WMo3Te8 (Pm)
functional: PBE+D3(BJ)
N(E) within ~0.4 eV of E_F: 0.352 states/eV per atom

NbW3Se8 (Pmm2), -2% strain applied along the [100] axis
functional: r²SCAN+D3(BJ)
N(E) within ~0.4 eV of E_F: 0.245 states/eV per atom
energy relative to the unstrained structure: 5.070 meV/atom
uniaxial stress σ (positive in tension): -3.942 GPa